Calculated properties

At the r2SCAN meta-GGA level, Zr on Ga's site in beta-Ga2O3 in C2/m (octahedral Ga site, charge +1) shows a Zr off-site displacement Δr of 0.10 Å.
At the r2SCAN+rVV10 level, the reaction SiMe2(nBu)(NMe2) → SiC8H21N(H)* (in which the surface's O-H bond parts, with what it took from the surface in brackets; SiMe2(nBu)(NMe2) = butyl(dimethylamino)dimethylsilane) on amorphous SiO2 surface bearing 4.1 OH groups per nm² (in-plane cell area 1.45 nm²) (remark: this method missed its lab check on barriers; one patch of a glass that a learned potential made; the saddle may be that of another motion; the slab has a lower form) shows a ΔE‡ (from the adsorbed state) of 0.38 eV and an ETS − E(separated reactants) of -0.83 eV.
At the r2SCAN meta-GGA level, an In atom (bonded to 6 O at 2.11 to 2.32 Å) in amorphous indium-gallium oxide (3:1 In:Ga) (sample 3, generated by quenching, no defect introduced) (remark: such values missed their lab check, which had only other elements; a learned potential made the glass) shows a quadrupole coupling constant C_Q of ¹¹⁵In of 182 MHz and an EFG asymmetry parameter η of 0.34.
According to ωB97X-D3(BJ), the transition state of the gas-phase ligand exchange ZrCl4 + Si2H6 → ZrHCl3 + SiH3SiH2Cl (singlet path) has a Zr-H Mayer bond order (extra bond between the reactants) of 0.15 and a sum of Hirshfeld charges on the atoms of the first reactant of -0.06 e.
According to r2SCAN meta-GGA, an In atom (bonded to 6 O; to 5 O without the defect; 2.94 Å from the defect) at an O vacancy holding two H (charge +2; as one H on metal and a hydroxyl; the missing O was bonded to 3 In and 1 Zn; nearest metals In at 1.9 Å, In at 2.3 Å, Zn at 2.6 Å, In at 2.8 Å and In at 3.4 Å) in amorphous In-Ga-Zn oxide (In:Ga:Zn = 10:1:1) (remark: such values missed their lab check, which had only other elements; a learned potential made the glass) has a quadrupole coupling constant C_Q of ¹¹⁵In of -219 MHz and an EFG asymmetry parameter η of 0.51.
According to r2SCAN meta-GGA, C in Fd-3m, No. 227 ((110) equi-biaxial tensile straining with free Poisson relaxation perpendicular to the plane) has a dilatation (V − V0)/V0 at ε_biaxial = 0.8% of 1.5 %, a dilatation (V − V0)/V0 at ε_biaxial = 2% of 3.8 %, a dilatation (V − V0)/V0 at ε_biaxial = 4% of 7.8 %, a dilatation (V − V0)/V0 at ε_biaxial = 6% of 11.8 %, a dilatation (V − V0)/V0 at ε_biaxial = 8% of 16.0 % and a dilatation (V − V0)/V0 at ε_biaxial = 10% of 20.2 %.
According to a collision-limit estimate on PBE0-D3(BJ), the gas-phase reaction [InEtCl2]2 → 2 InEtCl2 (remark: not checked against measurements) has a log10(k∞,max/s⁻¹) at 200 °C of 5.1, a log10(k∞,max/s⁻¹) at 300 °C of 7.7 and a log10(k∞,max/s⁻¹) at 400 °C of 9.5.
According to r2SCAN meta-GGA, Ni on the Si site at the (112)[1-10] symmetric tilt grain boundary in C11b MoSi2 (1 solute atom per 0.82 nm²) (remark: not checked against measurements; the solute relaxes over 1 Å off that site) has a ΔE_seg for the lowest-energy segregation site, bulk MoSi2 substitutional reference (negative = attractive) of -1.16 eV.
According to transition-state theory on rev-vdW-DF2//r2SCAN+rVV10, the reaction Ru(tmm)(CO)3 → Ru(tmm)(CO)2* + CO (Ru(tmm)(CO)3 = tricarbonyl(trimethylenemethane)ruthenium) at a full inhibitor layer of 3-hexyne (bound by hexyne + H* → C6H11*; 2.8 per nm²), less one molecule per cell, on Cu2O(100) with a bridging OH density of 5.6 nm⁻², as a model of the native oxide on Cu (at a gas pressure of 10 Pa, in a 1.43 nm² simulation cell) (remark: not checked against measurements; with estimated vibrations) has an Arrhenius activation energy at 250 °C, relative to the adsorbed state of 1.96 eV, a log k (base 10, k in s⁻¹) for the surface reaction from the adsorbed state at 250 °C of -7.1, a log10 of the reverse rate constant in s⁻¹ at 250 °C of 8.2, an Arrhenius-form activation energy for release of the gaseous product from the surface at 250 °C of 0.41 eV, a base-10 logarithm of the product desorption rate constant in s⁻¹ at 250 °C of 11.8 and a log10 of the reaction probability at 250 °C of -19.4.
According to r2SCAN meta-GGA, an O atom (bonded to 4 In at 2.17 to 2.33 Å) in amorphous In2O3 (defect-free, quenched sample 1) (remark: such values missed their lab check; a learned potential made the glass) has a nuclear quadrupole coupling constant C_Q of ¹⁷O of 2.50 MHz and an EFG asymmetry parameter η of 0.64.
At the ωB97M-V//ωB97X-D3(BJ) level, the gas-phase dissociation PhCN → C7H4N (SMILES N#Cc1[c]cccc1) + H (parent molecule: benzonitrile) (remark: not checked against measurements) shows a BDE at 0 K of 4.88 eV.
At the CCSD(T)//ωB97X-D3(BJ) level, the gas-phase ion-pair formation e⁻ + CO → C⁺ + O⁻ + e⁻ (remark: not checked against measurements) shows a thermodynamic energy threshold E_thr at 0 K of 20.81 eV.
According to ωB97X-D3(BJ), the product complex for the gas-phase abstraction reaction TaCl5 + SiCl3 → TaCl4 + SiCl4 (2S+1 = 2) has a S_rel (298 K, 1 bar, separated reactants as zero) of -156.8 J/(mol K), a d(Ta–Cl) of the additional bond between the reactants of 2.84 Å, a Ta-Cl Mayer bond order (extra bond between the reactants) of 0.21, a sum of Hirshfeld charges on the atoms of the first reactant of -0.28 e and a net spin population on the first reactant fragment of 0.96.
According to HSE06 hybrid DFT, an Al atom (bonded to 5 O at 1.80 to 2.06 Å; 1.7 Å into the amorphous HfO2 from the SiO2/HfO2 interface nearest the channel's upper face) in a stack of HfO2/SiO2 doped with Al on (001)-oriented Si (remark: one small model of the interface) has an Al IAO charge (ground state) of 1.23 e.
At the PBE0-D3(BJ) level, gaseous MoOBr4 shows a Mo-O internuclear separation (center-ligand) of 1.633 Å, a Mo-Br internuclear separation (center-ligand) of 2.439 Å, a partial charge on the central Mo from IAO population analysis of 1.30 e and a Bader charge of the central Mo atom of 2.18 e.
At the PBE0-D3(BJ) level, gaseous ReCl3 (remark: a ground state's spin is unsure) shows a Re-Cl internuclear separation (center-ligand) of 2.242 Å, a partial charge on the central Re from IAO population analysis of 1.06 e and a Bader charge of the central Re atom of 1.47 e.